{"formula": "gas-phase negative ion formation via e⁻ + GeBrI → GeBr + I⁻", "xc": "CCSD(T)//ωB97X-D3(BJ)", "remark": "not checked against measurements", "thermodynamic threshold (T = 0 K) [eV]": -0.29}
{"formula": "the gas-phase reaction Ge2H6 + NH3 → GeH3(NH2) + GeH4", "xc": "r2SCAN-D4//PBE0-D3(BJ)", "remark": "not checked against measurements; the barrier from the reactants' complex may be much higher", "single-step enthalpy of the transition state relative to separated reactants at 298 K [kJ mol⁻¹]": 171.8}
{"formula": "RhAl", "sg": "No. 221", "case": "freestanding 1.52-nm-diameter nanowire oriented along the [110] direction, 58-atom Al29Rh29 repeat unit", "xc": "PBEsol on rescaled r2SCAN geometries", "remark": "its moments gain little, and may vanish with more k-points", "largest atomic moment, m_max [Bohr magnetons]": 0.07, "algebraically smallest magnetic moment on any atom (largest moment defined as positive) [Bohr magnetons]": 0.00, "signed sum of atomic magnetic moments in the 58-atom cell [Bohr magnetons]": 0.48}
{"formula": "NH adsorbed on β-Si3N4(0001) with 6.0 NH2 and 6.0 NH per nm²", "case": "coverage 0.67 per nm², intact", "xc": "r2SCAN+rVV10", "remark": "at best metastable, as a reacted form is lower in r2SCAN+rVV10", "min d(N–N) (adsorbate–substrate) [angstrom]": 1.46, "shortest H-bond distance r(H···N), surface-donated [angstrom]": 1.77, "largest Δd(N-H) on adsorption [angstrom]": -0.020}
{"formula": "SiCl4 adsorbed on amorphous SiO2 with 4.1 F per nm²", "case": "molecular adsorption, coverage 0.69 nm⁻²", "xc": "RPBE-D3//r2SCAN+rVV10", "remark": "not checked against measurements; one small patch, and a learned potential made the glass; the surface is metastable, as it has a lower form", "energy of adsorption, negative when adsorption is favorable [eV]": -0.41}
{"formula": "amorphous HfO2 with 6.7 OH/nm²", "case": "reaction O-[C6H11]* + Hf(NMe2)4 → O-Hf(NMe2)3* + [C6H11]NMe2 (Hf(NMe2)4 = tetrakis(dimethylamido)hafnium) at a full inhibitor layer of 3-hexyne (bound by hexyne + H* → C6H11*; 2.5 per nm²), less one molecule per cell,, surface cell area 1.19 nm²", "xc": "optB88-vdW//r2SCAN+rVV10", "remark": "not checked against measurements; an unconfirmed saddle; one patch of a glass that a learned potential made", "transition-state energy referenced to the reactants at infinite separation [eV]": -0.08, "activation energy E_a referenced to the adsorbed state [eV]": 1.23}
{"formula": "gas-phase ligand exchange between BCl3 and Al(CH3)3 to form BCl2CH3 and Al(CH3)2Cl", "xc": "transition-state theory with Eckart tunneling on ωB97M-V//ωB97X-D3(BJ)", "remark": "not checked against measurements; overstated, as the saddle lies below the reactants", "log10 of the per-collision reaction probability at 100 °C in the high-pressure limit": -5.8, "log10 of the per-collision reaction probability at 200 °C in the high-pressure limit": -5.7, "log10 of the per-collision reaction probability at 300 °C in the high-pressure limit": -5.5, "log10 of the per-collision reaction probability at 400 °C in the high-pressure limit": -5.4}
{"formula": "amorphous indium-gallium oxide (1:1 In:Ga)", "case": "In atom (bonded to 6 O; 3.78 Å from the defect) at an O vacancy holding two H (charge +2; as one H on metal and a hydroxyl; the missing O was bonded to 1 In and 2 Ga; nearest metals In at 2.0 Å, Ga at 2.2 Å, Ga at 2.2 Å, Ga at 3.2 Å and In at 3.3 Å)", "xc": "DFT-r2SCAN", "remark": "such values missed their lab check, which had only other elements; a learned potential made the glass; the structure isn't a minimum in HSE06", "¹¹⁵In nuclear quadrupole coupling constant (C_Q) [MHz]": 140, "η_Q": 0.67}